Simulation summary

Calculations on the removal of one surface atom as H2O(g) on HF-covered rutile SnO$_{2}$(110) (1.6 HF/nm², initially bare) (1.29 nm^2 surface supercell) with rev-vdW-DF2//r2SCAN+rVV10 (remark: not checked against measurements; an upper bound; sensitive to the slab's thickness) yield a removal energy (at the easiest site found, with any ligands taken from the surface) of 3.80 eV. Calculations on an O atom (bonded to 2 In and 1 Ga; 2.91 Å from the defect) at interstitial H (charge -1; as H on metal; nearest metals Ga at 1.6 Å, In at 2.3 Å, Zn at 2.7 Å, In at 2.8 Å and In at 3.3 Å) in amorphous 3:2:1 indium-gallium-zinc oxide with r²SCAN (remark: not checked against measurements; a learned potential made the glass; usually not the lowest form at this charge; without the cell's charged background, about 0.2 eV higher per unit of positive charge; with the core hole its sign may differ) yield an initial-state O 1s binding-energy shift (relative to its element's mean in the defect-free film) of -0.09 eV and an initial-state O 1s binding-energy shift (relative to the same atom without the defect) of -0.17 eV. Calculations on acidic Si-O hydrolysis of SiF$_{3}$-OAl(OH)$_{2}$(H$_{2}$O) (Al silicate cluster) with H$_{3}$O⁺(aq) (3 added explicit waters, c(etchant) = 1 mol/L, along the associative path) with r2SCAN-D4/SMD//B3LYP-D4 (remark: this method missed its lab check; the change with temperature is unreliable; the metal has fewer neighbors than in many solids, so may react far more easily than its film; the metal may hold too few waters; forms with a further bridge, which can be much lower, were left out) yield a log10 of the Eyring rate per bond in s⁻¹ (80 °C, 1 mol/L of etchant) of 7.3 and a log10 of the Eyring rate per bond in s⁻¹ (160 °C, 1 mol/L of etchant) of 8.2. With ωB97M-V//ωB97X-D3(BJ), we obtain for the gas-phase reaction Mo((CH3)3CN)2(N(CH3)2)2 + SiH3OH → Mo((CH3)3CN)2(N(CH3)2)(OSiH3) + HN(CH3)2 (second reactant: a molecular model of a lone silanol, in its smallest model; surface modeled: silica) (remark: not checked against measurements) an activation enthalpy at 298 K (from separated reactants, singlet path) of -14.6 kJ/mol. With a mean-field microkinetic model on RPBE//rev-vdW-DF2 (worse than guessing on published processes), we obtain for a thermal MoCl$_{4}$–Si$_{2}$Cl$_{6}$–H$_{2}$ ABC ALD cycle for MoSi$_{2}$ on the Mo/Si-terminated (110) face of tetragonal MoSi$_{2}$ (doses: 10 Pa for 2 s then 100 Pa for 10 s then 100 Pa for 10 s, with 5 s purges) (remark: this model missed its lab check; some by-products' volatility is assumed; no growth of MoSi2; that may be false, as this functional puts deposition too far uphill) a net Mo growth per cycle (100 °C) of 0.00 atoms/nm² and a net Si growth per cycle (100 °C) of 0.0095 atoms/nm². Calculations on CH$_{2}$CHN(CH$_{2}$)CH$_{2}$(ads) on Ni$_{2}$Al$_{3}$(10$\bar{1}$1) with Al termination with r2SCAN+rVV10//rev-vdW-DF2 (remark: the same calculation in rev-vdW-DF2 missed its lab check) yield a formation energy (against CH4(g), NH3(g) and H2(g)) of 3.40 eV. With HSE, we obtain for the vacancy-boron pair (V$_\text{Si}$–B$_\text{Si}$) in 3C-CSi [F$\bar{4}$3m] (3C stacking, Q = -1 e, electron spin 1, symmetry ≈ Cs) (remark: such values missed their lab check; the ground state is unsure; may be spin-contaminated; not corrected for spin contamination; values under 150 MHz may be the supercell's) a zero-field splitting D (spin-spin part only) of 4972 MHz and a size of the zero-field splitting E (spin-spin part only) of 44 MHz. With r²SCAN, we obtain for an O atom (bonded to 3 Ga and 1 Zn; 2.88 Å from the defect) at interstitial H (charge +1; as a hydroxyl; nearest metals Ga at 2.4 Å, Ga at 2.4 Å, Ga at 2.6 Å, Ga at 2.9 Å and Ga at 2.9 Å) in amorphous oxide of Ga and Zn in the atomic ratio 2:1 (remark: such values missed their lab check; a learned potential made the glass; includes a lasting rearrangement of the glass) a quadrupole coupling C_Q of ¹⁷O of -3.06 MHz and a field-gradient asymmetry η of 0.56. Calculations on a Ga atom (with a share of the trapped electrons; neighbours O at 1.90, 1.93 and 2.05 Å; nearest metal Ga at 2.49 Å; 1.74 Å from the defect) at an O vacancy (charge 0; the missing O was bonded to 3 Ga; nearest metals Ga at 1.5 Å, Ga at 1.7 Å, Ga at 2.4 Å, Ga at 3.1 Å and Ga at 3.4 Å) in amorphous oxide of Ga and Zn in the atomic ratio 5:1 with r²SCAN (remark: not checked against measurements; a learned potential made the glass; with the core hole its sign may differ) yield an initial-state Ga 1s binding-energy shift (relative to its element's mean in the defect-free film) of 0.20 eV and an initial-state Ga 1s binding-energy shift (relative to the same atom without the defect) of -0.15 eV. With r²SCAN, we obtain for vacancy-mediated migration of antimony in Ru$_{2}$Al$_{3}$ intermetallic [I4/mmm] (Sb_Ru + V_Ru start, lowest-energy pair with Sb on the Al site, rich limits from the elemental phases or spontaneous vacancy formation, competing phases ignored) (remark: this method missed its lab check; an upper bound; diffusion in real samples may be far faster) an activation energy of diffusion with equilibrium vacancies (Ru-rich) of 5.66 eV and an activation energy of diffusion with equilibrium vacancies (Al-rich) of 3.74 eV. With r2SCAN molecular dynamics, we obtain for one impact of a neutral 15 eV Ar atom on single layer of WS$_{2}$ (perpendicular impact 0.1 Å from the topmost atom (S), trajectory 0.10 Å from S at the top and 1.73 Å from W at −1.6 Å relative to the top, substrate T = 0 K) (remark: one trajectory, not a mean) a greatest depth of the Ar (below the host's highest atom, negative above it) of -1.25 Å, a closest approach of the projectile to any S atom of 1.80 Å, a closest approach of the projectile to any W atom of 3.29 Å, a greatest recoil energy of any of the slab's S atoms of 5.25 eV and a greatest recoil energy of any of the slab's W atoms of 1.64 eV. With RPBE, we obtain for Bi-substituted Σ7 (321)[$\bar{1}$11] symmetric tilt GB of fcc Au (0.32 nm² of GB area per Bi atom, stretched perpendicular to the GB plane at 0 K, in-plane lattice parameters fixed, bicrystal of 44 sites, 5.1 Å minimum width, GBs 12 Å apart, strain measured from the undoped bicrystal length, tension taken as positive) a normal stress (at 15% strain) of 4.0 GPa. Calculations on the transfer of one chlorine atom from AlCl₃* to the surface, leaving AlCl₂*, on I-modified Al₃Sc(111) (Al/Sc-terminated, 5.2 preadsorbed I/nm²) (slab area 1.16 × 10⁻¹⁴ cm² per cell) with rev-vdW-DF2 (remark: this method missed its lab check on clean surfaces' barriers; the saddle has no imaginary mode on a rigid slab; the layer rearranges into a higher form than its reference, and a lower one may exist; any barrier to entering the layer is left out) yield an energy of the transition state relative to the gas-phase reactant of -0.64 eV. With detailed balance with unit sticking on r2SCAN+rVV10//rev-vdW-DF2, we obtain for atomic F adsorbed on Al/Cu-terminated η2-CuAl(001) (axes b < c < a) (remark: the same calculation in rev-vdW-DF2 missed its lab check on binding energies) a log10 of the desorption rate constant in s⁻¹ (200 °C) of -45.5, a log10 of the desorption rate constant in s⁻¹ (300 °C) of -35.1 and a log10 of the desorption rate constant in s⁻¹ (400 °C) of -27.7. With rev-vdW-DF2, we obtain for hydrogen adatom on Al-terminated RuAl(100) bearing 9.3 preadsorbed Al atoms per square nanometre (cell cross-section 1.07 nm^2) (remark: this method missed its lab check on clean surfaces; the clean surface was searched harder than the layer) a change in adsorption energy from the clean surface (positive if weaker) of 0.11 eV. Calculations on the sodium-platinum pair (Na$_\text{i}$–Pt$_\text{Si}$) in diamond cubic Si [Fd$\bar{3}$m] (most stable geometry for each charge state) with HSE (remark: the spin is unsure) yield a transition level above valence band (+1/0) of 0.54 eV, a pressure coefficient of the transition level's height above the valence band (+1/0) of 0 meV/GPa and a pressure coefficient of the transition level's depth below the conduction band (+1/0) of -18 meV/GPa. With HSE06-D3(BJ)//r2SCAN+rVV10, we obtain for the reaction Zn(acac)* + F* → Zn vacancy + ZnF(acac)(g) at a top Zn atom (originally bonded to 5 F) on ZnF2(101) (1.32 nm² cell) (remark: not checked against measurements) a desorption energy of the etch product of 3.41 eV. With rev-vdW-DF2, we obtain for the band of the rock of CH3 bonded to Ga (the 3rd highest in wavenumber of 3 such; one mode per cell) at the reacting site after the step GaMe3 → GaMe2* + Me* on pristine Ir(111) (supercell cross-section 1.0 nm²) (remark: such values missed their lab check in r2SCAN+rVV10; the product may have lower forms) a harmonic wavenumber of 627 cm-1. With r2SCAN ΔSCF, we obtain for the hydrogen-silicon pair (H$_\text{i}$–Si$_\text{La}$) in A-type La$_{2}$O$_{3}$ (charge 0, atom: O with 1 Si at 1.65 Å and 3 La at 2.67 to 2.75 Å, 1.6 Å from the defect) (remark: such values missed their lab check) a core-level O 1s binding-energy shift (relative to the same site in the perfect crystal) of 1.19 eV, a core-level O 1s binding-energy shift (relative to the mean over O's sites in the perfect crystal) of 1.32 eV, an initial-state part of the O 1s shift (relative to the same site in the perfect crystal) of 0.58 eV and a final-state (screening) part of the O 1s shift (relative to the same site in the perfect crystal) of 0.61 eV. With HSE06+rVV10 on r2SCAN+rVV10 geometries, we obtain for one Mg atom on free-standing monolayer 1H-WSe2 with two neighbouring Se vacancies in the upper face (where it lands from above, in a periodic sheet of 79 atoms) a highest filled level relative to the vacuum (on the atom's side) of -4.90 eV and a lowest empty level relative to the vacuum (on the atom's side) of -3.87 eV. With r2SCAN ΔSCF on r2SCAN+rVV10 geometries, we obtain for a surface Hf atom (bonded to 6 O, and to F of the adsorbate; 1.1 Å below the adsorbate-free surface's top heavy atom; one of 3 alike) beside reacted TaF5 (split into F4Ta (on Hf and O) and F (on Hf)) on bare monoclinic HfO2(-111) (coverage 0.76 per nm²) (remark: its lab check passed, but had no case like this; its calibration, in a metal, may not carry over; other products may be lower; less sure for a transition metal in a compound) a core-level Hf 4f7/2 binding energy (from the vacuum level of the adsorbate-free surface, calibrated to one measured line) of 21.64 eV. With HISS, we obtain for the vacancy-phosphorus pair (V$_\text{Ge}$–P$_\text{Ge}$) in zinc-blende Si$_{0.5}$Ge$_{0.5}$ (atomically ordered alloy, net magnetization 1 μB/cell (q = 0), 0 μB/cell (q = -1)) (remark: the same atoms are lower as another defect; it has rearranged away from the named sites; a lower electronic state was found; the carrier changes its orbital on the way; one vibration describes it poorly; from an extrapolated curve; such barriers missed their lab check, and real ones can be far lower) a classical capture barrier from the configuration-coordinate curves (hole capture at charge -1) of 0.33 eV. Calculations on an O atom (neighbours Ga at 1.94 Å (which has 4 O), Ga at 2.12 Å (5 O), In at 2.15 Å (6 O), In at 2.30 Å (4 O); 2.18 Å from the defect) at an O vacancy with one H 3.5 Å away (charge -1; as H on metal; the missing O was bonded to 1 In and 2 Ga; the metals nearest to the vacant site are In at 1.5 Å, Ga at 1.7 Å, In at 2.6 Å, Ga at 2.9 Å and Ga at 3.2 Å) in amorphous 1:2:1 indium-gallium-zinc oxide with r2SCAN ΔSCF (remark: not checked against measurements; a learned potential made the glass; metals trap two of the electrons, and in HSE06 such forms are almost never as stable as charge +1; without the cell's charged background, about 0.2 eV higher per unit of positive charge) yield a core-level O 1s binding-energy shift (relative to its element's mean in the defect-free film) of -1.26 eV. Calculations on an O atom (bonded to 3 In and 1 Ga at 2.03 to 2.18 Å) in amorphous oxide of In and Ga in the atomic ratio 2:1 (defect-free, melt-quenched sample 5) with r²SCAN (remark: such values missed their lab check; a learned potential made the glass) yield a quadrupole coupling C_Q of ¹⁷O of -2.01 MHz and a field-gradient asymmetry η of 0.59. With r²SCAN, we obtain for a Ga atom (neighbours O at 1.86, 1.93, 1.95 and 2.04 Å; H at 1.64 Å; nearest metal Ga at 3.09 Å; 1.64 Å from the defect) at an O vacancy holding one H (charge -1; as H on metal; the missing O was bonded to 3 Ga; nearest metals Ga at 2.0 Å, Ga at 2.0 Å, Ga at 2.6 Å, Ga at 2.7 Å and Ga at 3.0 Å) in amorphous Ga2O3 (remark: not checked against measurements; a learned potential made the glass; metals trap two of the electrons; without the cell's charged background, about 0.2 eV higher per unit of positive charge; with the core hole its sign may differ) an initial-state Ga 1s binding-energy shift (relative to its element's mean in the defect-free film) of -0.19 eV and an initial-state Ga 1s binding-energy shift (relative to the same atom without the defect) of -0.18 eV. With HSE, we obtain for a Si vacancy near the interface of SiO$_{2}$ on the polar faces of 4H-SiC (model 4) (1.3 Å from the SiO$_{2}$/4H-SiC(000$\bar{1}$) interface (C face, interface 2), on the SiC side, site bonded to 4 C) (remark: one site in one model; a metastable level; the defect moves or rebonds away from this site; includes a wider rearrangement of the stack; its rebonding leaves an atom further out short of a bond; this method missed its lab check; includes rebonding) a vertical level above valence band of 4H-SiC (charge -1 to 0) of 1.64 eV, a relaxation energy after the vertical transition (charge -1 to 0) of 0.73 eV and a mass-weighted displacement ΔQ between the charge states (0/-1) of 8.2 amu^½ Å. Calculations on polar orthorhombic (Pca21) ZrO2 with Y on 3.12% of the cation sites and Cl on 1.56% of the anion sites (stress-free, one quasi-random Zr31YO63Cl cell, uniform polarization reversal with the polar and spacer layers swapping roles) with r²SCAN (remark: the same calculation in r2SCAN+rVV10 missed its lab check; another path to the same state is lower; real films switch at far lower fields) yield an intrinsic coercive field from the path's steepest slope (forward) of 11.0 MV/cm and an intrinsic coercive field from the path's steepest slope (backward) of 8.0 MV/cm. Calculations on solute Cd atoms in NiSi (nickel silicide) [Pnma] (chemical-potential range limited by precipitation of the pure elements or by vacancies forming spontaneously, without other compounds as competing phases) with PBEsol on r2SCAN geometries (remark: the same calculation in r2SCAN missed its lab check; this route is in doubt) yield an equilibrium activation energy of diffusion by Si vacancies, from its most stable site (Ni-rich) of 2.43 eV and an equilibrium activation energy of diffusion by Si vacancies, from its most stable site (Si-rich) of 3.61 eV. With optB88-vdW//rev-vdW-DF2, we obtain for *CH$_{3}$OH → *CH$_{2}$OH + *H on CO*-precovered Ru(10$\bar{1}$5), 8.9 CO* nm⁻² (cell cross-section 1.35 nm^2) (remark: the same calculation in rev-vdW-DF2 missed its lab check on clean surfaces' barriers; the barrier may be too high, as the path starts above the reactants' lowest state; the layer rearranges into a higher form than its reference, and a lower one may exist; the search may have missed a lower arrangement of the layer; any barrier to entering the layer is left out) an energy of the transition state relative to the gas-phase reactant of -0.03 eV. With PBE0-D3(BJ)//ωB97X-D3(BJ), we obtain for the oxidative addition CuI(g) + CH$_{4}$(g) → CuH(CH$_{3}$)I(g) (remark: the same calculation in ωB97M-V missed its lab check on transition metals' reaction enthalpies; a species has a lower, rearranged form; a species is a high-lying triplet, not what would really form) a reaction enthalpy at 298 K of 242.3 kJ/mol. With r2SCAN with HSE06 band edges, we obtain for a gadolinium substitutional on silicon (Gd$_\text{Si}$) in alpha-N$_{4}$Si$_{3}$ (6c site, 4-fold coordinated by nitrogen, average site–N distance 1.74 Å) (remark: an unsure finite-size correction; the carriers may be the host's own; a charge may not be stable; the host's gap may be too narrow; this method missed its lab check; 4f levels left out) a transition level above valence band (-1/-3) of 5.79 eV and a transition level below conduction band (-1/-3) of 0.34 eV. With ωB97X-D3(BJ), we obtain for the gas-phase reaction Sn(N(CH$_{3}$)$_{2}$)4 + Si$_{2}$H$_{6}$ → SnH(N(CH$_{3}$)$_{2}$)3 + CH$_{3}$N(CH$_{3}$)SiH$_{2}$SiH$_{3}$ an activation entropy at 298 K and 1 bar (from separated reactants, singlet path) of -188.2 J/(mol K) and a zero-point contribution to the activation enthalpy (from separated reactants, singlet path) of 10.4 kJ/mol.